Computed values

AgYSrSTe₂ (Cmcm), neutral Va_Y, 36-atom cell by HSE06 -> computed HOMO-LUMO gap 0.000 eV
Ag2Cu3 (I4/mmm), (101) surface, 8.2 Å film by r2SCAN+SOC -> near-Fermi-level density of states (DOS, window half-width ≈ 0.2 eV) 0.338 states/eV per atom